compound; symmetry; functional; result
Cs4RbCuO2Se; P4/mmm; r²SCAN+rVV10; "me* (∥ ab) 0.83 mₑ; electron mass parallel to the c-axis 0.45 mₑ"
monoclinic C15H12Br2O; Cc; r²SCAN+rVV10; "electron mass in a direction 3° away from the perpendicular to the b–c plane 1.6 mₑ; effective electron mass at 3° to the c direction 15 mₑ; effective mass of electrons along the crystallographic b axis 17 mₑ"